Simulation summary

| formula | space group | system | method | lowest optical-branch frequency at the BZ center (negative for an imaginary mode) [cm⁻¹] |
|---|---|---|---|---|
| HSi | P-3m1 | -3% (0001) biaxial strain, out-of-plane dimension fixed | PET-MAD-S 1.6+D3(BJ) (machine-learned potential) | 416.6 |